Computed values

## W(110), with half a layer of O in threefold hollows (2×1) versus amorphous SiO2 with 4.1 OH per nm², initial uptake of tricarbonyl(trimethylenemethane)ruthenium with no inhibitor, precursor at 10 Pa
transition-state theory on optB88-vdW//r2SCAN+rVV10 (no better than guessing on published processes) results
remark: r2SCAN+rVV10 missed its lab check on sticking probabilities; first steps on ideal surfaces, not a film's selectivity; one patch of a glass that a learned potential made; the limits are for a further step that takes 1 s or no time; the reference surface relaxed to a lower form; the slab has a lower form; this approach missed its lab check on selectivity; uptake on O-covered W is rough
lower limit of log10 of the uptake rate on O-precovered W divided by that on SiO2 at 150 °C: -1.8
lower limit of log10 of the uptake rate on O-precovered W divided by that on SiO2 at 250 °C: -1.5
lower limit of log10 of the uptake rate on O-precovered W divided by that on SiO2 at 350 °C: -1.1
upper-bound estimate of lg[R(O-covered W)/R(SiO2)], T = 150 °C: 4.2
upper-bound estimate of lg[R(O-covered W)/R(SiO2)], T = 250 °C: 5.4
upper-bound estimate of lg[R(O-covered W)/R(SiO2)], T = 350 °C: 6.5